First-principles data

Sr53Sn27 (F-43m), element: Sr, temperature: 1000, vacancies: 0 by PET-OMat, by classical dynamics -> log10 of the Sr tracer diffusivity (or its upper bound) at 1000 K in the defect-free crystal from universal MLIP molecular dynamics -6.39 cm²/s, activation energy for Sr diffusion in the perfect crystal from MD with a universal potential 0.95 eV